| Formula | Symmetry | Theory | Magnetic moment [μB per atom] |
|---|---|---|---|
| rhombohedral tin sesquisulfide | R-3m, #166 | r2SCAN+rVV10 | 0.00 |
| Ba2SrB6S12 | R-3 | r²SCAN | 0.00 |